formula & space group & case & theory & result \\
\hline
SnLa2N2Se2 & I4/mmm & - & HSE06 hybrid DFT & mass per unit volume 6.987 g/cm³; nearest-neighbor distance averaged over all atoms 2.479 angstrom; unit-cell parameter a 4.201 angstrom; cell parameter along the c axis 15.69 angstrom; average Sn-site bond length (4 nearest neighbors) 2.101 angstrom \\
CBrAs & R3m & - & r²SCAN+rVV10 & calculated band-gap energy 2.97 eV \\
Zr6HfN7 & R-3m & - & r2SCAN meta-GGA & cell volume per atom 12.0 Å³ per atom \\
anti-CdI2-type dititanium oxide & P-3m1 & +2.25% shear strain between [0001] and [1-100] & GFN1-xTB (tight binding) & DOS within ~0.2 eV of EF 2.312 states/eV per atom; mean carrier speed at the Fermi energy 0.791 10⁵ m/s; E(ε) − E(0) 1.480 meV/atom; τ 1.679 GPa \\